DFT results

Q: What does ωB97M-V/SMD//B3LYP-D4 give for the aqueous reaction SiF₃-NHSiH₃ + H₃PO₄ + H₃O⁺ (Si–N cleavage, silicon nitride cluster model) (3 additional explicit water molecules, 1 M preassociated etchant, associative pathway) (remark: this method missed its lab check; the change with temperature is unreliable; ωB97M-V's Si-N barriers are far below those from measured etch rates)?
A: The ΔG‡(80 °C, largest rise from reactants or any earlier minimum) is 52.9 kJ mol⁻¹, the log10 of the reaction rate per bond in 1/s from the Eyring equation at 80 °C with the preassociated etchant complex at 1 M is 5.0, the ΔG‡(160 °C, largest rise from reactants or any earlier minimum) is 60.6 kJ mol⁻¹ and the log10 of the reaction rate per bond in 1/s from the Eyring equation at 160 °C with the preassociated etchant complex at 1 M is 5.6.